Calculated properties

NiAs-type VS [P63/mmc]; DFT-LDA; density of states within about 0.2 eV of the Fermi energy 0.685 states/eV per atom; ⟨v<sub>F</sub>⟩ 3.747 10⁵ m/s
tetragonal Sn<sub>2</sub>HF [P-4m2, No. 115], at a pressure of 6 GPa; DFT (PBE); density of states within about 0.2 eV of the Fermi energy 0.326 states/eV per atom
rhombohedral Pd<sub>4</sub>Ni<sub>3</sub> [R-3m, No. 166]; DFT (PBE); density of states within about 0.2 eV of the Fermi energy 1.557 states/eV per atom; spin polarization near E<sub>F</sub> -68.69 %; maximum spin magnetic moment on a single atom 0.882 μ_B
Ti2WSi2Ge4 [C2]; MS2; density of states within about 0.2 eV of the Fermi energy 0.293 states/eV per atom
hexagonal SnZnO<sub>2</sub> [P-6m2, No. 187]; DFT (r2SCAN); density of states within about 0.2 eV of the Fermi energy 0.176 states/eV per atom; ⟨v<sub>F</sub>⟩ 5.360 10⁵ m/s
orthorhombic AlB<sub>3</sub>P<sub>4</sub> [Imm2, No. 44]; DFT-LDA (remark: doubtful); density of states within about 0.2 eV of the Fermi energy 0.051 states/eV per atom
TiGe2 [Immm]; DFT (PBEsol); density of states within about 0.2 eV of the Fermi energy 0.548 states/eV per atom; ⟨v<sub>F</sub>⟩ 5.627 10⁵ m/s; relative energy vs. the Fddd polymorph 153.8 meV/atom
rhombohedral Au<sub>4</sub>Si<sub>3</sub> [R-3m, No. 166]; PBE+D3(BJ); density of states within about 0.2 eV of the Fermi energy 0.350 states/eV per atom
tetragonal Cs<sub>2</sub>LiGaI<sub>6</sub> [P4/mmm, No. 123]; DFT (PBEsol); density of states within about 0.2 eV of the Fermi energy 0.256 states/eV per atom
rhombohedral BiRuO<sub>3</sub> [R3c, No. 161], (0001) in-plane biaxial strain of -3.6%; PW91; density of states within about 0.2 eV of the Fermi energy 0.789 states/eV per atom
monoclinic Ni<sub>4</sub>PtGe<sub>3</sub> [Pm, No. 6]; DFT (PBE); density of states within about 0.2 eV of the Fermi energy 0.494 states/eV per atom
rock-salt VC [Fm-3m]; DFT (PBE); density of states within about 0.2 eV of the Fermi energy 0.579 states/eV per atom; ⟨v<sub>F</sub>⟩ 4.583 10⁵ m/s
orthorhombic CoNiGe<sub>2</sub> [Pmc2<sub>1</sub>, No. 26], (100) in-plane biaxial strain of +1%; DFT (r2SCAN); density of states within about 0.2 eV of the Fermi energy 0.320 states/eV per atom; E<sub>strained</sub> − E<sub>unstrained</sub> 1.642 meV/atom; mean in-plane stress (negative in compression) 1.686 GPa
ZrAl2Sn [Pmm2], +1% uniaxial strain along [100]; DFT (PBE); density of states within about 0.2 eV of the Fermi energy 0.424 states/eV per atom; E<sub>strained</sub> − E<sub>unstrained</sub> 0.834 meV/atom; uniaxial normal stress (compression negative) 1.243 GPa
trigonal NbTa<sub>2</sub> [P-3m1, No. 164]; DFT (r2SCAN); density of states within about 0.2 eV of the Fermi energy 1.231 states/eV per atom; ⟨v<sub>F</sub>⟩ 4.124 10⁵ m/s
trigonal Nb<sub>2</sub>CN [P-3m1, No. 164], +2% (0001) biaxial strain, out-of-plane dimension fixed; DFT (PBEsol); density of states within about 0.2 eV of the Fermi energy 0.462 states/eV per atom; E<sub>strained</sub> − E<sub>unstrained</sub> 19.18 meV/atom; mean in-plane stress (negative in compression) 14.16 GPa
cubic TiNbCo<sub>4</sub> [F-43m, No. 216], +3.6% (111) biaxial strain, out-of-plane dimension fixed; DFT-LDA; density of states within about 0.2 eV of the Fermi energy 1.676 states/eV per atom; spin polarization near E<sub>F</sub> -2.34 %; maximum spin magnetic moment on a single atom 0.169 μ_B
HfNb5 [P2/m]; AM05; density of states within about 0.2 eV of the Fermi energy 1.431 states/eV per atom
rutile vanadium dioxide [P4<sub>2</sub>/mnm, No. 136]; DFT-LDA; density of states within about 0.2 eV of the Fermi energy 0.671 states/eV per atom; spin polarization near E<sub>F</sub> 43.36 %; maximum spin magnetic moment on a single atom 0.835 μ_B
rhombohedral ZnBiF<sub>6</sub> [R-3, No. 148], [0001] axis strained uniaxially by +1.2%; DFT (PBE); density of states within about 0.2 eV of the Fermi energy 0.271 states/eV per atom; E<sub>strained</sub> − E<sub>unstrained</sub> 0.268 meV/atom; uniaxial normal stress (compression negative) 0.379 GPa
FeCoSi4 [R-3m], -2.4% biaxial strain in the (0001) plane; DFT (PBEsol); density of states within about 0.2 eV of the Fermi energy 0.586 states/eV per atom; mean in-plane stress (negative in compression) -5.704 GPa
trigonal VMoSTe<sub>3</sub> [P3m1, No. 156], using the WMoSTe<sub>3</sub> cell parameters; rVV10 (remark: doubtful); density of states within about 0.2 eV of the Fermi energy 0.207 states/eV per atom; spin polarization near E<sub>F</sub> -26.25 %
rhombohedral InGa<sub>4</sub>As<sub>2</sub>Sb<sub>3</sub> [R3m, No. 160], +3% (0001) biaxial strain, out-of-plane dimension fixed; PBE+D3; density of states within about 0.2 eV of the Fermi energy 0.037 states/eV per atom
monoclinic SnGe [P2/c, No. 13]; TPSS; density of states within about 0.2 eV of the Fermi energy 0.434 states/eV per atom; ⟨v<sub>F</sub>⟩ 10.81 10⁵ m/s
rhombohedral Zr<sub>2</sub>Ti<sub>3</sub>N<sub>5</sub> [R-3m, No. 166], at a pressure of 4.5 GPa; revPBE; density of states within about 0.2 eV of the Fermi energy 0.386 states/eV per atom
hexagonal WCrTe<sub>4</sub> [P-6m2, No. 187], (0001) in-plane biaxial strain of -1.2%; rev-vdW-DF2 (remark: doubtful: the run may have ended in a false, metastable or unconverged electronic or spin state); density of states within about 0.2 eV of the Fermi energy 0.434 states/eV per atom; spin polarization near E<sub>F</sub> 56.67 %; maximum spin magnetic moment on a single atom 2.188 μ_B; E<sub>strained</sub> − E<sub>unstrained</sub> 2.710 meV/atom
cubic Co<sub>2</sub>FeSi [Fm-3m, No. 225]; PW91 (remark: doubtful); density of states within about 0.2 eV of the Fermi energy 0.827 states/eV per atom; spin polarization near E<sub>F</sub> -54.52 %
gamma-CuTi-type TiAg; rSCAN; density of states within about 0.2 eV of the Fermi energy 0.378 states/eV per atom; ⟨v<sub>F</sub>⟩ 4.788 10⁵ m/s
orthorhombic Al<sub>2</sub>B<sub>2</sub>N<sub>3</sub>Sb [Amm2, No. 38], at a pressure of 8 GPa; DFT (PBE); density of states within about 0.2 eV of the Fermi energy 0.164 states/eV per atom
rhombohedral PdAg<sub>4</sub>Cd<sub>2</sub>In [R-3m, No. 166]; DFT-LDA; density of states within about 0.2 eV of the Fermi energy 0.295 states/eV per atom
C15 ZrV<sub>2</sub> [Fd-3m, No. 227], (110) in-plane biaxial strain of +1%; SCAN; density of states within about 0.2 eV of the Fermi energy 1.914 states/eV per atom; E<sub>strained</sub> − E<sub>unstrained</sub> -0.506 meV/atom; mean in-plane stress (negative in compression) -0.517 GPa
C54-titanium disilicide, [010] axis strained uniaxially by -2.4%; PW91 (remark: doubtful: the average over energy may be far from the value at the Fermi level itself, and can even change the other way); density of states within about 0.2 eV of the Fermi energy 0.367 states/eV per atom